Simulation summary

crystal  space group  system  method  remark  result
scheelite-type KReO<sub>4</sub>  -  neutral native O interstitial, supercell of 24 atoms  DD-r2SCANH  -  calculated maximum bandgap in the neighbourhood of the Fermi energy 6.662 eV; calculated energy of the lowest unoccupied state relative to the highest occupied state 6.662 eV
monoclinic Rh<sub>5</sub>NiIn<sub>6</sub>  P2/m  neutral antisite Ni on the In sublattice (next to 6 In, 2 Ni and 6 Rh), relative to the pure elements, supercell of 24 atoms  HSE06 hybrid DFT  doubtful: it includes the strain energy of another functional's geometry  formation energy 1.60 eV
monoclinic ZrVTe<sub>4</sub>  P2/m  -  rVV10  -  lowest optical phonon frequency at Γ (imaginary shown as negative) 71.62 cm^-1
Sr2Ni5PdSn  Cm  -  DFT (PBEsol)  -  v<sub>L</sub> (polycrystal) 4.181 km/s; transverse wave speed c<sub>T</sub> in a polycrystalline solid 1.929 km/s; elastic Debye temperature θ<sub>D</sub> 251.7 K
monoclinic ZrSnSSe<sub>3</sub>  Pm  ultrathin sheet, thickness 1 layer  r2SCAN meta-GGA  doubtful  valence band maximum below the vacuum level 6.28 eV
tetragonal RuAsO<sub>4</sub>  I4<sub>1</sub>md  neutral Ru vacancy, relative to the pure elements, supercell of 24 atoms  HSE06 hybrid DFT  doubtful: it includes the strain energy of another functional's geometry  formation energy 4.22 eV
ScAgGa  P-6m2  -  HSE12s  -  compression modulus 89 GPa
antiperovskite Sr3SnO  Pm-3m  Te substituting for Sn, 1 in 8  TM  -  calculated energy of the lowest unoccupied state relative to the highest occupied state 0.000 eV
trigonal Hf<sub>3</sub>Zr<sub>3</sub>NiSb<sub>2</sub>  P31m  neutral antisite Ni on the Hf sublattice, relative to the pure elements, supercell of 27 atoms  MACE-MPA-0 (machine-learned potential)  -  formation energy 1.04 eV
rhombohedral Al<sub>4</sub>Zr<sub>2</sub>C<sub>5</sub>  R-3m  Zr-site Na, 1 in every 6 substituted  DFT (PBEsol)  -  D(E) averaged from about 0.4 eV below to about 0.4 eV above E<sub>F</sub> 0.346 states/eV per atom
tetragonal spinel CuCr<sub>2</sub>O<sub>4</sub>  -  Cu-site Ag, 1 in every 4 substituted  r2SCAN+rVV10  -  substitution energy E<sub>sub</sub> 1.29 eV
cubic IrRhZnAl  F-43m  (110) slab, slab thickness = 10.5 Å  r2SCAN meta-GGA  -  D(E) averaged from about 0.2 eV below to about 0.2 eV above E<sub>F</sub> 0.360 states/eV per atom
orthorhombic Ba<sub>3</sub>Au  Cmcm  -  PET-OMAD-S (machine-learned potential)  doubtful: it relaxed to a cell whose proportions differ from the given one's by over 8%  formation energy -0.33 eV per atom
tetragonal SrIrSi  P4/nmm  -  HSE06 hybrid DFT  -  D(E) averaged from about 0.4 eV below to about 0.4 eV above E<sub>F</sub> 0.407 states/eV per atom
tetragonal CaCuSn  P4/nmm  (100) slab, slab thickness = 11.1 Å  SOGGA  doubtful: it includes the strain energy of another functional's geometry  surface energy γ 0.94 J/m²
rhombohedral Pd<sub>2</sub>AuSi<sub>4</sub>  R-3m  neutral antisite Si on the Au sublattice, supercell of 28 atoms  WC  -  D(E) averaged from about 0.4 eV below to about 0.4 eV above E<sub>F</sub> 0.319 states/eV per atom